r2SCAN run on Ge4Si11C [Cm, monoclinic], neutral vacant Si site (site 7 of 11), 32-atom cell, from the pure elements (remark: doubtful: it includes the strain energy of another functional's geometry) finished: formation energy = 2.9 eV
r2SCAN run on Ba2InO4 (0 0 1) [I4/mmm, tetragonal], 6.6 Å film finished: surface energy = 0.6 J/m2
LDA run on MnFe4Pt4Ni [P4mm], Ru substituting for Fe (site 2 of 4), 25% Ru (remark: not the ground state) finished: density of states within about 0.4 eV of the Fermi level = 1.158 states/eV per atom, spin polarisation near the Fermi level = -21.54 %, net spin moment of the cell = 13.06 μB, largest spin moment on one atom = 3.308 μB
BLYP run on Y2AgSe [Cmcm], (001) surface, 4.1 Å film (remark: doubtful: it includes the strain energy of another functional's geometry) finished: surface energy = 0.7 J/m2
PET-OMat-S (machine-learned potential) run on ordered Hf0.5Ti0.5NbGe (1 0 0) [I4mm, tetragonal], 7.6 Å film finished: surface energy = 2.0 J/m2
PBEsol+DMFT run on RuFeIr4 [Pmmm] finished: largest lasting moment of a d shell in the paramagnet = 1.112 μB, largest instantaneous moment of a d shell = 2.124 μB, mass enhancement of the quasiparticles = 1.545
r2SCAN run on K2PdS2, slab cut parallel to the (100) plane, about 9 Å thick, with Rb for the outermost K finished: density of states within about 0.2 eV of the Fermi level = 0.196 states/eV per atom
TM run on ordered Zr1.25Ti0.75O [Cm, monoclinic] (remark: doubtful: it includes the strain energy of another functional's geometry) finished: formation energy = -1.8 eV/atom
MS1 run on ordered Mg0.375Cd0.375Zn0.25Se [P-4, tetragonal], In substitutional on Cd (site 2 of 2), 1 in 6 (remark: doubtful: it includes the strain energy of another functional's geometry) finished: substitution energy = 1.1 eV
PBEsol run on KLiS, slab cut parallel to the (100) plane, about 13 Å thick, with Cs for the outermost K finished: electron affinity = 1.2 eV
rev-vdW-DF2 run on Cd3Zn4Te7 [P1, triclinic], neutral vacant Te site (site 2 of 7), 42-atom cell, from the pure elements (remark: doubtful: it includes the strain energy of another functional's geometry) finished: formation energy = 2.3 eV
HSE06 run on MgZn3Te4 [P3m1], (11-20) surface, 4.3 Å film finished: ionization energy = 6.3 eV
SevenNet-0+D3(BJ) (machine-learned potential) run on GeS2O8 [C2/m, monoclinic], P substitutional on O (site 2 of 3), 1 in 24 finished: substitution energy = 3.4 eV
HSE06 run on Tl2ZrBr6 [C2/m, monoclinic], Pb substitutional on Tl, 1 in 8 finished: computed widest gap near the Fermi level = 2.819 eV, computed gap between filled and empty levels = 0.655 eV, net spin moment of the cell = 1 μB, largest spin moment on one atom = 0.623 μB
v2-sregTM run on V5Ni [Cmmm], (010) surface, 6.0 Å film finished: density of states within about 0.2 eV of the Fermi level = 1.974 states/eV per atom
SevenNet-l3i5 (machine-learned potential) run on ordered In0.75Ga0.25P0.25Sb0.75 [Cm, monoclinic] finished: formation energy = -0.2 eV/atom
r2SCAN run on Hf3Te2 [I4/mmm, tetragonal], Sc substitutional on Hf (10-fold site), 1 in 15 (remark: doubtful: it includes the strain energy of another functional's geometry) finished: substitution energy = 0.1 eV
r2SCAN run on BaPbIn4O8 [P2/m, monoclinic] finished: mean electron effective mass = 0.61 m_e
r2SCAN run on cubic MgO2, P substitutional on Mg, 1 in 8 finished: lattice constant a = 4.798 Å, mean distance from the doped site to its 6 nearest neighbours = 1.719 Å, change in volume per atom = -1.723 %
BEEF-vdW run on 4Hb-TaS2 [P6_3/mmc, hexagonal], Cd substitutional on Ta (site 2 of 2), 1 in 12 finished: substitution energy = 3.6 eV
r2SCAN run on KAgReBr3Cl3 [P1] finished: formation energy = -1.0 eV/atom
RS-DDH run on CrN2 [P-6m2], neutral N interstitial, 36-atom cell (remark: doubtful) finished: computed widest gap near the Fermi level = 0.383 eV, computed gap between filled and empty levels = 0.383 eV
PBEsol run on Sc3RhGa3Si2 [P-62m], (10-10) surface, 5.7 Å film finished: surface energy = 1.6 J/m2
r2SCAN run on Zr3Co2In3 [P31m, trigonal], neutral vacant In site, 24-atom cell finished: density of states within about 0.4 eV of the Fermi level = 0.616 states/eV per atom
PBEsol run on TaNiAgAl [F-43m, cubic], Mn substitutional on Ni, 1 in 8 finished: density of states within about 0.4 eV of the Fermi level = 0.481 states/eV per atom, spin polarisation near the Fermi level = -0.84 %, net spin moment of the cell = 0.680 μB, largest spin moment on one atom = 0.947 μB
HSE06 run on SnTaNbO6 [Cm, monoclinic] finished: lattice constant a = 9.945 Å, lattice constant b = 3.837 Å, lattice constant c = 7.727 Å, density = 5.986 g/cm³, mean distance to the nearest neighbour = 1.897 Å, β of the conventional cell = 113.2 °
MS0 run on SrVSi2O7 [P21/m], Nb substituting for V, 1 in 4 (remark: doubtful: the run may have ended in a false, metastable or unconverged electronic or spin state) finished: net spin moment of the cell = 4 μB
HSE12s run on ThCr2Si2-type SrCo2Si2 [I4/mmm], neutral Co vacancy, 25-atom cell finished: density of states within about 0.4 eV of the Fermi level = 0.242 states/eV per atom
optPBE-vdW run on WSTe, I substitutional on S in a sheet, 1 in 12 (remark: doubtful) finished: work function = 4.0 eV
r2SCAN+D3(BJ) run on β-CuI [P-3m1, trigonal], two-dimensional (2D) nanosheet, 1 layer finished: ionization energy = 4.9 eV; vs lab value: CuI (F-43m): ionisation energy 6 eV (photoemission threshold)
HSE06 run on Cu2CdSiS4 (1 0 0) [I-42m, tetragonal], 10.8 Å film finished: computed band gap = 2.0 eV; vs lab value: bulk Cu2CdSiS4 (wurtz-stannite, Pmn21): band gap 2.45 eV (300 K, indirect)
N12 run on HfB2, slab cut parallel to the (10-11) plane, about 15 Å thick, with Ti for the outermost Hf finished: density of states within about 0.2 eV of the Fermi level = 0.200 states/eV per atom